According to transition-state theory on r²SCAN+rVV10 (no better than guessing on published processes), the initial uptake of tetrakis(dimethylamido)hafnium after the inhibitor bis(dimethylamino)dimethylsilane (100 Pa; a layer with a one-molecule gap in each cell wherever it stays) on clean ruthenium (0001) versus OH-terminated amorphous HfO₂ (6.7 OH/nm²) (precursor pressure of 10 Pa) (remark: this method missed its lab check on sticking probabilities; first steps on ideal surfaces, not a film's selectivity; one patch of a glass that a learned potential made; this approach missed its lab check on selectivity; uptake on HfO2 may be too high; uptake on Ru(0001) is rough) has a log10 of the uptake rate on Ru(0001) over that on HfO2 (150 °C) of -0.7, a log10 of the uptake rate on Ru(0001) over that on HfO2 (250 °C) of -2.5 and a log10 of the uptake rate on Ru(0001) over that on HfO2 (350 °C) of -3.7.